DFT results

## MgGaAlO₄ (Imma), neutral Al-site vacancy (V_Al), 28-atom cell
PBE results
mean outward displacement of first-shell atoms from the defect site: 0.252 angstrom
greatest distance moved by any host atom: 0.278 angstrom

## BaSrHfZrO6 (I-4), (100) surface, 8.8 Å film
PBE results
conduction band minimum below the vacuum level: 2.20 eV